| Formula | Functional | Remark | Base-10 logarithm of the doping limit per cm³ |
|---|---|---|---|
| MoS2 doped with phosphorus (10^18.5 cm⁻³) and oxygen (10^16.6 cm⁻³) and annealed at 600 °C following growth at 1100 °C in 10^−4 bar of hydrogen with anion share 0.55 | Our DFT code (r2SCAN) | hydrogen from H2 or its compound with the anion, whichever gives it the lower chemical potential; in holes, at the solubility limit | 18.80 |
| CdTe, doped with 10^16.65 cm⁻³ P, grown at 800 °C with anion share 0.2 | Our DFT code (r2SCAN) | in holes, at the solubility limit | 19.59 |
| Si, doped with 10^20.55 cm⁻³ Ga, grown at 1200 °C | VASP (PBEsol with hybrid band edges) | in holes, at the solubility limit | 20.04 |
| GaSe:Cd (N_Cd = 10^17.1 cm⁻³, T_growth = 800 °C, anion share = 1) | Our DFT code (r2SCAN) | in holes, at the solubility limit | 17.24 |
| GaS with 25% GaSe, doped with 10^17.3 cm⁻³ Cd and 10^19.5 cm⁻³ Te, grown at 900 °C with anion share 0.85 and 10^0 bar of hydrogen | VASP (PBEsol with hybrid band edges) | hydrogen from H2 or its compound with the anion, whichever gives it the lower chemical potential; in holes, at the solubility limit | 11.15 |
| WS2 with 20% MoS2, doped with 10^20.6 cm⁻³ Nb, grown at 1000 °C with anion share 0.8 | HSE06 defect energies with mass action | in holes, at the solubility limit | 20.58 |
| ZnTe:As (N_As = 10^17.4 cm⁻³, T_growth = 720 °C, anion share = 0.2) | VASP (PBEsol with hybrid band edges) | in holes, at the solubility limit | 18.94 |
| GaAs:Zn (N_Zn = 10^19.7 cm⁻³, T_growth = 900 °C, anion share = 0.7) | Our DFT code (r2SCAN) | in holes, at the solubility limit | 20.75 |
| WS2:Ta (N_Ta = 10^19.6 cm⁻³, T_growth = 600 °C, anion share = 0) | Our DFT code (r2SCAN) | in holes, at the solubility limit | 20.43 |
| BP:Be (N_Be = 10^19 cm⁻³, T_growth = 1100 °C, anion share = 0) | Our DFT code (r2SCAN) | in holes, at the solubility limit | 19.37 |
| ZnTe doped to 10^17.5 atoms/cm³ with phosphorus and to 10^17 atoms/cm³ with chlorine (grown at 450 °C, anion share 0.3) | VASP (PBEsol with hybrid band edges) | in holes, at the solubility limit | 17.31 |
| MoSe2–MoS2 alloy (30% MoS2) doped with Nb to 10^19.5 cm⁻³, grown at 900 °C, anion share 1 and a hydrogen partial pressure of 10^−4 bar, with a post-growth anneal at 550 °C | VASP (PBEsol with hybrid band edges) | hydrogen from H2 or its compound with the anion, whichever gives it the lower chemical potential; in holes, at the solubility limit | 19.63 |
| AlP–InP alloy (47% InP) doped with Be to 10^16.6 cm⁻³, grown at 720 °C, anion share 0.4 and a hydrogen partial pressure of 10^−1 bar, with a post-growth anneal at 550 °C | VASP (PBEsol with hybrid band edges) | in holes, at the solubility limit | 17.03 |
| AlAs with an InAs content of 20%, doped with 10^19.15 Cd atoms/cm³ and 10^18.7 Te atoms/cm³, after growth at 900 °C with anion share 0.73 | HSE (33% exact exchange) defect energies in mass action | in holes, at the solubility limit | 17.70 |
| aluminum-doped 4H-SiC with a doping concentration of 10^18.9 cm⁻³, grown at 1800 °C and anion share 0.8 | Our DFT code (r2SCAN) | in holes, at the solubility limit | 19.90 |
| SnS with Tl impurities at 10^17.7 cm⁻³, grown at 360 °C under conditions corresponding to 1 on a scale from anion-poor (0) to anion-rich (1) | VASP (PBEsol with hybrid band edges) | in holes, at the solubility limit | 20.12 |